DFT results

According to r²SCAN+U, AlVO3 in Pnma has a net magnetic moment of 0.40 μB per atom.
At the r2SCAN meta-GGA level, IrNiTaV in Pmmm shows a net magnetic moment of 0.00 μB per atom.
At the r2SCAN meta-GGA level, Ga4HfRu5 in P4/mmm shows a net magnetic moment of 0.08 μB per atom.
At the r2SCAN meta-GGA level, InSn3Ti12 in Pmmm shows a net magnetic moment of 0.88 μB per atom.
According to r²SCAN+U+rVV10, Cl6CrRbSr in P-31c has a net magnetic moment of 0.33 μB per atom.
According to r2SCAN meta-GGA, Cr2Pd9Te in P4/mmm has a net magnetic moment of 0.00 μB per atom.
According to r2SCAN meta-GGA, CrRh2Ir in Ama2 has a net magnetic moment of 0.00 μB per atom.
According to r2SCAN meta-GGA, BaBiPtO6 in P312 has a net magnetic moment of 0.11 μB per atom.
At the r2SCAN meta-GGA level, F8Fr3Po in I-42m shows a net magnetic moment of 0.08 μB per atom.
According to r²SCAN+U, MgNi2O4 in Cm has a net magnetic moment of 0.10 μB per atom.
At the r²SCAN+U+rVV10 level, CdCl6KMn in C2/c shows a net magnetic moment of 0.44 μB per atom.
At the r2SCAN meta-GGA level, Ag2Sc8Zn in C2/m shows a net magnetic moment of 0.00 μB per atom.
At the r²SCAN+rVV10 level, BaHgPuTe3 in P21/m shows a net magnetic moment of 0.00 μB per atom.
According to r2SCAN meta-GGA, BaMgO6SrTa in F-43m has a net magnetic moment of 0.10 μB per atom.
According to r2SCAN meta-GGA, CaCuF6Na in P-31c has a net magnetic moment of 0.22 μB per atom.
At the r2SCAN meta-GGA level, La3O8PuRb3 in R-3m shows a net magnetic moment of 0.27 μB per atom.